Computed values

| Formula | Case | Method | Remark | Result |
|---|---|---|---|---|
| polar orthorhombic (Pca21) ZrO2 with Mg on 6.25% of the cation sites and Mo on 6.25% of the cation sites | stress-free, one quasi-random Zr28Mg2Mo2O64 cell, uniform polarization reversal with oxygen crossing the cation planes, through Pbcm | r2SCAN+rVV10 | - | cell volume per cation at the saddle point 32.76 Å3; theoretical band-gap energy (at the transition state) 2.2 eV |
| alpha-cristobalite SiO2 (101) surface carrying 4.9 × 10¹⁴ single silanols/cm² | gain peak (mostly the O-H stretch of weakly hydrogen-bonded OH bonded to Si; the 3rd highest in wavenumber of 3 such) in the infrared difference spectrum (after less before, reacting groups only, field normal to the surface, 20 cm-1 line width) of the step O-H* + HfCp2Cl2 → O-Hf(C5H5)2Cl* + HCl, 1.6 nm² surface cell | r2SCAN+rVV10 | not checked against measurements; the product may have lower forms | increase in infrared intensity per cell (equivalent single line of the same height) 100 km/mol |